DFT results

a rutile CrO₂(100) slab (11.0-Å-thick slab) was studied in MS2, where its magnetic moment equals 0.67 μB/atom.
Within PBEsol, NbNi₄Ag intermetallic in F4̄3m, #216 is found to have an atomic volume of 12.2 A^3/atom.
A (100) slab of AuCu₂In₄ intermetallic in C2/m, #12 (3.6-Å-thick slab) was studied in r2SCAN, where its workfunction equals 4.00 eV.
Within PBEsol, a (101̄0)-cut slab of GdPdSb (gadolinium palladium antimonide) (~8 Å thick, outermost Pd replaced by Ni) is found to have a magnetic moment of 2.34 μB/atom.
An ultrathin sheet of VHfS₂Se₂ in Cm, #8 (2 ML) was studied in rVV10, where its magnetic moment equals 0.18 μB/atom.
Within rMS-RPBEl, an O_N center (site 1 of 3) in VW₅N₆ (vanadium tungsten nitride) in P6̄m2, #187 (1-in-24 replacement) (remark: doubtful: it includes the strain energy of another functional's geometry) is found to have a substitution energy of -0.24 eV.
Within PBEsol, Y₂Cu₂Ga intermetallic in C2/c, #15 is found to have an E_f of -0.41 eV atom⁻¹.
A neutral O interstitial in Nb15In in Pm-3m (32-atom cell, In-rich) was studied in r2SCAN, where its formation energy equals -3.70 eV.
A V_Zr× center (site 2 of 2) in HfZr₂PtTe₈ (hafnium zirconium platinum telluride) in P3m1, #156 (supercell of 36 atoms) was studied in r2SCAN+D3(BJ) (remark: doubtful: the cell's symmetry or starting geometry may have kept it from a lower structure), where its mean outward displacement of first-shell atoms from the defect site equals 0.309 Å and its maximum host-atom displacement equals 0.778 Å.
A sheet of TlCuSe in P4/nmm (2 layers) was studied in HSE06, where its ionization energy equals 3.22 eV.
Within r2SCAN, the (110) surface of Ca2BiAs in P4/mmm (10.0 Å film) (remark: doubtful) is found to have a N(E) within ~0.2 eV of E_F of 0.799 states/eV per atom.
Within evGW@r2SCAN, K5Na3O4 in Imm2 is found to have a calculated energy gap of 2.81 eV.
An In_As× center (site 7 of 7) in In₂Al₅As₇ (indium aluminum arsenide) in Cm, #8 (supercell of 42 atoms) was studied in r2SCAN+D4, where its M_tot per cell equals 2 μ_B and its maximum spin magnetic moment on a single atom equals 0.242 μ_B.
A (100) slab of CaAl₂Se₄ (calcium aluminum selenide) in I422, #97 (14.9-Å-thick slab) was studied in r2SCAN, where its surface energy γ equals 0.19 J m-2.
A Na_Rb center in EuRbAsS₃ in P2₁/c, #14 (1-in-4 replacement) was studied in r2SCAN, where its M_tot per cell equals 28 μ_B and its maximum spin magnetic moment on a single atom equals 6.528 μ_B.
Within r2SCAN+rVV10, an ultrathin sheet of CrPS₃Te in C2/m, #12 (2 ML) is found to have an ionization energy of 6.09 eV.